First-principles data

Calculations on a neutral Nb vacancy in a sheet of MnNb2S6 (27-atom cell) with r2SCAN (remark: not the ground state) yield a density of states within about 0.4 eV of the Fermi level of 0.197 states/eV per atom, a spin polarisation near the Fermi level of 12.74 %, a net spin moment of the cell of 8.367 μB and a largest spin moment on one atom of 3.143 μB. With PBEsol, we obtain for neutral calcium on the tantalum site (CaTa) (site 2 of 2) in calcium tantalum oxide Ca3TaO6 [#148] (40 atoms/cell) a density of states within about 0.4 eV of the Fermi level of 1.019 states/eV per atom. Calculations on the Ti-Ta-Co compound TiTaCo2 [#123] with r2SCAN yield a density of states within about 0.4 eV of the Fermi level of 0.725 states/eV per atom. Calculations on Ga substituting for In in Pt7In [Fm-3m] (1 in 8) with PBEsol yield a density of states within about 0.4 eV of the Fermi level of 1.146 states/eV per atom. With vdW-DF2, we obtain for the Au-Cu-Bi compound Au5CuBi [#123] a density of states within about 0.4 eV of the Fermi level of 0.348 states/eV per atom. With HSE12s, we obtain for a germanium atom occupying a carbon lattice site (GeC) (next to 2 Hf, 1 Mo and 3 Zr) in hafnium zirconium molybdenum carbide HfZr2MoC4 [#2] (1 out of 16) a density of states within about 0.4 eV of the Fermi level of 0.269 states/eV per atom. With r2SCAN+SOC, we obtain for neutral copper on the hafnium site (CuHf) (14-fold site) in Hf-Cu-Zn compound Hf4CuZn3 [#123] (32 atoms/cell) a density of states within about 0.4 eV of the Fermi level of 0.641 states/eV per atom. With r2SCAN+rVV10, we obtain for a neutral titanium vacancy defect (VTi) (site 2 of 2) in niobium titanium molybdenum sulfide NbTi2Mo2S10 [#8] (30 atoms/cell) (remark: doubtful: the cell, or its vacuum, may be too small for this result) a density of states within about 0.4 eV of the Fermi level of 0.387 states/eV per atom. Calculations on neutral sulfur on the tellurium site (STe) in PtSTe [#12] (36 atoms/cell) with HSE12 yield a density of states within about 0.4 eV of the Fermi level of 0.115 states/eV per atom. Calculations on Fe substituting for Cu in Hf3Cu2Zn3 [P-62m] (1 in 6) with OFR2 yield a density of states within about 0.4 eV of the Fermi level of 0.714 states/eV per atom. Calculations on an indium atom occupying a bismuth lattice site (InBi) in barium bismuth oxide Ba3BiO [#221] (1 out of 8) with PBEsol (remark: doubtful) yield a density of states within about 0.4 eV of the Fermi level of 0.529 states/eV per atom. With rev-vdW-DF2, we obtain for an yttrium atom occupying a hafnium lattice site (YHf) in hafnium zirconium titanium telluride HfZrTiTe6 [#156] (1 out of 4) a density of states within about 0.4 eV of the Fermi level of 0.371 states/eV per atom.